First-principles data

Within r2SCAN+U, NaAc<sub>2</sub>MnO<sub>6</sub> [P2<sub>1</sub>/c] is found to have a nearest-neighbour Mn–O distance of 1.89 angstrom, a nearest-neighbour Na–O distance of 2.22 angstrom and a nearest-neighbour Ac–O distance of 2.52 angstrom. Within DFT-r2SCAN, Ta<sub>6</sub>Mn<sub>5</sub>Fe [Immm] is found to have a nearest-neighbour Ta–Mn distance of 2.63 angstrom and a nearest-neighbour Ta–Fe distance of 2.64 angstrom. Within DFT-r2SCAN, In<sub>5</sub>Sn [R32] is found to have an In–In nearest-neighbor distance of 3.28 angstrom and a nearest-neighbour In–Sn distance of 3.30 angstrom. Within DFT-r2SCAN, Cu<sub>5</sub>Au [Cmmm] is found to have a Cu–Cu nearest-neighbor distance of 2.51 angstrom and a nearest-neighbour Cu–Au distance of 2.61 angstrom. Within DFT-r2SCAN, La<sub>5</sub>Si<sub>2</sub> [C2/c] is found to have a nearest-neighbour La–Si distance of 3.07 angstrom. Ba<sub>2</sub>CrO<sub>5</sub> [I4mm] was studied in DFT-r2SCAN, where its nearest-neighbour Cr–O distance equals 1.63 angstrom and its nearest-neighbour Ba–O distance equals 2.69 angstrom. Within r2SCAN+rVV10, BiHgInS<sub>4</sub> [Imma] is found to have a nearest-neighbour Hg–S distance of 2.57 angstrom, a nearest-neighbour In–S distance of 2.62 angstrom and a nearest-neighbour Bi–S distance of 2.78 angstrom. SrGeAs<sub>2</sub> [C2/c] was studied in r2SCAN+rVV10, where its nearest-neighbour Ge–As distance equals 2.40 angstrom and its nearest-neighbour Sr–As distance equals 3.07 angstrom. Within DFT-r2SCAN, Ag<sub>5</sub>Cu<sub>3</sub>HP<sub>4</sub>O<sub>16</sub> [C2/c] is found to have a nearest-neighbour H–O distance of 1.19 angstrom, a nearest-neighbour P–O distance of 1.51 angstrom, a nearest-neighbour Cu–O distance of 1.92 angstrom and a nearest-neighbour Ag–O distance of 2.31 angstrom. Na<sub>3</sub>Cd<sub>2</sub>TcO<sub>6</sub> [C2/m] was studied in DFT-r2SCAN, where its nearest-neighbour Tc–O distance equals 1.96 angstrom, its nearest-neighbour Cd–O distance equals 2.30 angstrom and its nearest-neighbour Na–O distance equals 2.33 angstrom. K<sub>7</sub>Cu<sub>3</sub>O<sub>8</sub> [P-1] was studied in DFT-r2SCAN, where its nearest-neighbour Cu–O distance equals 1.81 angstrom and its nearest-neighbour K–O distance equals 2.48 angstrom. Within r2SCAN+rVV10, C<sub>4</sub>H<sub>4</sub>Br<sub>2</sub>O<sub>2</sub> [Pbca] is found to have a nearest-neighbour C–H distance of 1.09 angstrom, a nearest-neighbour C–O distance of 1.21 angstrom and a nearest-neighbour C–Br distance of 1.94 angstrom. Within DFT-r2SCAN, Pt<sub>3</sub>Ag<sub>2</sub> [P-3m1] is found to have an Ag–Ag nearest-neighbor distance of 2.77 angstrom and a Pt–Pt nearest-neighbor distance of 2.77 angstrom. Hf<sub>3</sub>Mn<sub>2</sub>Ir [P4/mmm] was studied in DFT-r2SCAN, where its nearest-neighbour Hf–Mn distance equals 2.70 angstrom and its nearest-neighbour Hf–Ir distance equals 2.82 angstrom. Within DFT-r2SCAN, HfCoSi [P4/nmm] is found to have a nearest-neighbour Co–Si distance of 2.31 angstrom and a nearest-neighbour Hf–Si distance of 2.72 angstrom. Within DFT-r2SCAN, SrZn2Sn2 [P4/nmm] is found to have a nearest-neighbour Zn–Sn distance of 2.62 angstrom and a nearest-neighbour Sr–Sn distance of 3.52 angstrom.